Formula, Symmetry, System, Method, Density of states within about 0.4 eV of the Fermi level [states/eV per atom]
BiAgMg, P4/nmm, "S_Bi, 1 out of 8", GGA-PBEsol, 0.274